With MACE-MPA-0 (machine-learned potential), we obtain for Al3Fe4Ge [Im-3m] a formation energy per atom of -0.26 eV/atom.
With r2SCAN meta-GGA, we obtain for Ga2PdIrSr [I-4m2] an average DOS within approximately ±0.2 eV of the Fermi level of 0.456 states/eV per atom, a direction-averaged ωp of 4.239 eV, a Drude ħω_p (ab-plane component) of 3.732 eV, a Drude plasma energy ħω_p along the c axis of 5.104 eV, a direction-averaged resistivity scaling figure of merit (ρ0λ) of 16.42 10⁻¹⁶ Ω m² and a product of resistivity and electron mean free path in the ab plane of 19.28 10⁻¹⁶ Ω m².
Calculations on SnCdK2S4 [I-42m] (pressure: 1.5 GPa) with r2SCAN meta-GGA yield a unit-cell parameter a of 7.645 Å, a lattice parameter c of 6.692 Å, a crystallographic density Dx of 3.715 g/cm³, an avg. NN distance rNN of 2.637 Å, a d_min(Sn–first shell) of 2.412 Å and a longest Sn bond length in the first coordination shell of 2.412 Å. Measurements on SnCdK2S4 (monoclinic) at ambient pressure find a density of 3.209 g/cm³ (X-ray density).
Calculations on Ni5V [C2/m] with DFT-LDA (remark: doubtful: it includes the strain energy of another functional's geometry) yield a formation energy per atom of -0.18 eV/atom.
Calculations on Sb4AlNAs4 [I-4] with HSE06 hybrid DFT yield an average volume per atom of 24.5 Å³ per atom.
Calculations on Hf5FeS6 [P-31m] with AM05+SOC (remark: not the ground state) yield an average DOS within approximately ±0.4 eV of the Fermi level of 0.538 states/eV per atom, a highest spin moment of any atom of 2.818 μB and a maximum absolute site-resolved orbital moment m_orb of 0.176 μB.
Calculations on ZnCuAs [P63mc] with DFT-LDA yield an average DOS within approximately ±0.2 eV of the Fermi level of 0.097 states/eV per atom.
Calculations on Sb2O2Se [I4/mmm] with DFT-LDA yield a formation energy per atom of -1.07 eV/atom.